Computed values

| crystal | case | theory | remark | Gibbs energy of the reactant complex relative to the separated reactants (25 °C) [kJ/mol] | Gibbs energy of the first transition state relative to the separated reactants (Si-F forms, 25 °C) [kJ/mol] | Gibbs energy of the intermediate relative to the separated reactants (adduct, 25 °C) [kJ/mol] | Gibbs energy of the second transition state relative to the separated reactants (Si-O breaks and 2 H transfers, 25 °C) [kJ/mol] | Gibbs energy of the product complex relative to the separated reactants (25 °C) [kJ/mol] |
|---|---|---|---|---|---|---|---|---|
| aqueous cleavage of the Si-O bond of Si(OH)3-OCH3 (a cluster model of deposited SiO2) by F⁻ | associative pathway, 3 additional explicit waters, etchant concentration 1 mol/L | PBE0-D3(BJ)/SMD//B3LYP-D4 | this method missed its lab check | 5.3 | 45.3 | 30.7 | 68.5 | 17.5 |